Calculated properties

HSE06+D3 run on HgCdBr4 (I-4, no. 82) finished: calculated direct band gap = 3.07 eV, density = 5.48 g/cm3, energy above the convex hull of competing phases = 49 meV per atom
HSE06 run on RbLaSe3 (Pmmn) finished: calculated direct band gap = 2.30 eV